First-principles data

Task: estimate the r2SCAN result for HfSn3S6Se2 [R-3m].
Answer: theoretical density 4.983 g/cm³, average nearest-neighbour interatomic distance 2.597 angstrom, length of lattice vector a 7.538 angstrom, lattice constant c 17.98 angstrom and ⟨d⟩ from the Hf site to its 6 NNs 2.572 angstrom

Task: estimate the r2SCAN result for Nb3Pd [Pm-3n, #223].
Answer: theoretical density 9.245 g/cm³, average nearest-neighbour interatomic distance 2.662 angstrom, length of lattice vector a 5.172 angstrom and ⟨d⟩ from the Pd site to its 12 NNs 2.891 angstrom

Q: What does r2SCAN give for GaBAsSb [Pmm2]?
A: The theoretical density is 5.611 g/cm³, the average nearest-neighbour interatomic distance is 2.292 angstrom, the length of lattice vector a is 3.810 angstrom, the lattice parameter b is 3.849 angstrom, the lattice constant c is 5.595 angstrom and the ⟨d⟩ from the B site to its 4 NNs is 2.265 angstrom.

Task: estimate the r2SCAN result for TlIrS2 [R-3m, #166].
Answer: theoretical density 9.293 g/cm³, average nearest-neighbour interatomic distance 2.603 angstrom, length of lattice vector a 3.681 angstrom, lattice constant c 21.04 angstrom and ⟨d⟩ from the Tl site to its 6 NNs 3.186 angstrom